DFT results

MACE-MPA-0 (machine-learned potential) predicts that a neutral Br self-interstitial (Brᵢ) in YTlGeBr₆ in P312 (27-atom cell, μi = μi(pure element)) has an energy of formation of -0.43 eV.